- Pd2InAl (P63/mmc): DFT-PBEsol electronic density of states near the Fermi level (within about 0.2 eV) 0.314 states/eV per atom, G_Hill 48.11 GPa, Young's modulus E in the Hill approximation 129.4 GPa, energy difference ΔE with respect to the P4/mmm phase 52.97 meV atom⁻¹, VRH Poisson's ratio 0.345, polycrystalline P-wave velocity 4.789 km s⁻¹
- B4N2AsP (Pm), at 3 GPa: DFT-PBEsol electronic density of states near the Fermi level (within about 0.2 eV) 0.040 states/eV per atom
- Pd-Au compound PdAu (Pmma): LAK electronic density of states near the Fermi level (within about 0.2 eV) 0.564 states/eV per atom, average electron speed at the Fermi level 4.534 10⁵ m/s
- tantalum niobium antimonide (TaNbSb2) (Pmm2): r2SCAN+SOC electronic density of states near the Fermi level (within about 0.2 eV) 0.224 states/eV per atom
- titanium copper boride (Ti2CuB2) (P4/mbm): DFT-HSE06 electronic density of states near the Fermi level (within about 0.2 eV) 0.339 states/eV per atom
- iron rhodium germanide (Fe3Rh4Ge) (P4/mmm), pressure: 8 GPa: TASK electronic density of states near the Fermi level (within about 0.2 eV) 0.547 states/eV per atom, spin polarization around the Fermi energy -62.24 %, maximum site-projected spin moment 3.550 μB
- W-Au-Ag compound WAu2Ag (P4/mmm): DFT-PBEsol electronic density of states near the Fermi level (within about 0.2 eV) 0.569 states/eV per atom, average electron speed at the Fermi level 5.311 10⁵ m/s, G_Hill 52.38 GPa, Young's modulus E in the Hill approximation 143.8 GPa, elastic tensor component C11 268.6 GPa, elastic tensor component C12 131.7 GPa
- Y2Si3Al3 (Pmmm): LDA (VWN) electronic density of states near the Fermi level (within about 0.2 eV) 0.418 states/eV per atom